Simulation summary

- In5AlN3As3 (P31m): PET-OMAD-S (machine-learned potential) arithmetic mean of the Voigt and Reuss shear moduli 21.65 GPa, VRH Young's modulus 59.34 GPa, elastic stiffness c11 93.64 GPa, elastic stiffness c12 66.58 GPa, elastic stiffness c13 54.97 GPa, elastic stiffness c33 159.5 GPa
- RhCo₂Ni(110) surface (P4mm), 3.6 Å thick: hybrid DFT (HSE06) density of states N(E) averaged over approximately EF ± 0.2 eV 0.252 states/eV per atom, spin polarisation in the vicinity of the Fermi level -38.28 %, largest local magnetic moment (spin contribution) 2.240 μ_B
- MgAg2Cu (I-4m2), (100) surface, 7.9 Å film: DFT-PBEsol density of states N(E) averaged over approximately EF ± 0.2 eV 0.317 states/eV per atom
- ScTiN (Pnma), (100) surface, 8.0 Å film: r²SCAN+D3(BJ) (remark: doubtful: the cells may differ in a second way, such as a distortion that only some of them made, so their differences needn't come from the stated change) surface energy σ 2.17 J/m^2
- Sr₂SnI₆ (C2/m): SevenNet-l3i5+D3(BJ) (machine-learned potential) K0 12 GPa
- CdHgZn₂S₄ (P-42m), neutral Hg vacancy, 32 atoms per supercell, pure elements as reference: DFT-PBEsol (remark: doubtful) energy of formation 2.75 eV
- Cd₅ZnS₃Se₃ (P3m1), neutral Cd vacancy (site 1 of 5), 36-atom supercell: PBE0 (remark: doubtful: a hybrid seldom loses a moment, so this one has probably kept a false state from its start) calculated largest energy gap near the Fermi level 1.547 eV, calculated energy separation between the highest filled and lowest empty states 0.000 eV, total magnetization of the cell 0.000 μ_B, largest local magnetic moment (spin contribution) 0.082 μ_B
- Ti₂CrRh (P4/mmm): PET-OMat-S (machine-learned potential) K0 165 GPa
- SrNiGa₃(100) surface (I4mm), 10.7 Å thick: DFT (LDA) vacuum work function 3.92 eV
- TaW₃SSe₇ (Cm), neutral W on the Se site (site 1 of 7), 24-atom supercell: DFT (r2SCAN) density of states N(E) averaged over approximately EF ± 0.4 eV 0.392 states/eV per atom
- Ba₂SrFe₃O₉ (P-3m1): PET-OMat-S (machine-learned potential) cell volume per atom 12.7 Å³ per atom
- Mg₃Pb₃P₂TeO₁₄ (P321), substitutional Ti on the P site, 1 out of 4: hybrid DFT (HSE06) calculated largest energy gap near the Fermi level 3.373 eV, calculated energy separation between the highest filled and lowest empty states 1.196 eV, total magnetization of the cell 1 μ_B, largest local magnetic moment (spin contribution) 0.222 μ_B [expt.: undoped Mg3Pb3P2TeO14 (trigonal, P321): band gap 4.96 eV]